DFT results

- rearranged bare monoclinic ZrO₂(001) after adsorption of 11.2 HF/nm², surface unit cell of 1.07 nm²: r2SCAN+rVV10 (remark: a rebuilt layer, which a real surface needn't reach; from a provisional projection) mean ICOHP of the intact back bonds to Zr before the modification (surface O bonded to 1 H of the added atoms) -6.62 eV, mean ICOHP of the intact back bonds to Zr after the modification (surface O bonded to 1 H of the added atoms) -4.58 eV